bare RuAl(110), surface Ru atom (bonded to 6 Al and 4 Ru, and to Cl of the adsorbate; 0.1 Å above the adsorbate-free surface's top heavy atom; one of 2 alike) beside reacted AlCl3 (split into AlCl2 (on Ru) and Cl (on Al and Ru)), coverage 1.00 per nm² | r²SCAN ΔSCF on r²SCAN+rVV10 geometries (remark: its lab check passed, but had no case like this; its calibration, in a metal, may not carry over; other products may be lower) | Fermi-referenced Ru 3d5/2 XPS binding energy calibrated to a single measured peak: 278.62 eV
Ru(0001), with a quarter layer of O in hcp hollows (2×2), surface Ru atom (bonded to 9 Ru, and to O of the adsorbate; 1.2 Å below the adsorbate-free surface's top heavy atom; one of 2 alike) beside intact adsorbed Hf(OMe)4, coverage 0.99 per nm² | RPBE ΔSCF on r²SCAN+rVV10 geometries (remark: its lab check passed, but had no case like this) | Fermi-referenced Ru 3d5/2 XPS binding energy calibrated to a single measured peak: 279.79 eV | Ru 3d5/2 CLS relative to the substrate component: -0.21 eV